formula & system & method & result \\
\hline
gaseous Te(NH2)(NEt2)⁻ & doublet, anion of: amido(diethylamido)tellurium & ωB97X-D3(BJ) & net Hirshfeld charge on the Te atom -0.13 e; Hirshfeld charge of the amido ligand -0.33 e; Hirshfeld charge on the NEt2 ligand -0.54 e; Hirshfeld ρs(Te) 0.50; Hirshfeld spin density on the amido ligand 0.24; diethylamido ligand spin population (Hirshfeld) 0.26 \\
gaseous Te(NEtMe)2⁻ & doublet, anion of: bis(ethylmethylamido)tellurium & ωB97X-D3(BJ) & net Hirshfeld charge on the Te atom -0.06 e; Hirshfeld charge on each ethylmethylamido ligand -0.47 e; Hirshfeld ρs(Te) 0.48; Hirshfeld spin population on each ethylmethylamido ligand 0.26 \\
gaseous Te(NH2)(NHtBu)⁻ & doublet, anion of: amido(tert-butylamido)tellurium & ωB97X-D3(BJ) & net Hirshfeld charge on the Te atom -0.20 e; Hirshfeld charge of the amido ligand -0.35 e; summed Hirshfeld atomic charges of the tert-butylamido ligand -0.45 e; Hirshfeld ρs(Te) 0.51; Hirshfeld spin density on the amido ligand 0.23; Hirshfeld spin population of the NHtBu ligand 0.25 \\